First-principles data

At the rev-vdW-DF2//r2SCAN+rVV10 level, the etch step (*O)2Si(OH)2 + HF(g) + H2O(g) → (*O)SiF(OH)2 + *OH + H2O(g) (HF breaking the Si-O back bond, with H2O as the proton's relay) on hydroxylated α-quartz SiO2(0001) with 9.7 geminal silanols per nm² (1.44 nm² cell) (remark: not checked against measurements) shows a total co-adsorption energy of the two molecules in the initial state, negative for binding of -1.00 eV, an overall reaction energy, separated reactants to separated products of 0.59 eV, an energy of the separated products relative to the separated reactants, at the most favourable site found of -0.18 eV and a reaction energy to the adsorbed products, referenced to the separated reactants, excluding desorption of 0.00 eV.

At the RPBE//r2SCAN+rVV10 level, the etch step (*Si)2(*SiH)GeF + HF(g) + H2O(g) → (*Si)(*SiH)GeF2 + *SiH + H2O(g) (HF breaking the Ge-Si back bond, with H2O as the proton's relay; Ge in place of the reacting Si atom) on Si(100) 2×1 with both atoms of every dimer bearing one H (1.18 nm² cell) (remark: not checked against measurements) shows a total co-adsorption energy of the two molecules in the initial state, negative for binding of -0.39 eV, an overall reaction energy, separated reactants to separated products of 0.38 eV, a reaction energy to the adsorbed products, referenced to the separated reactants, excluding desorption of 0.39 eV and a desorption energy of the volatile product of -0.01 eV.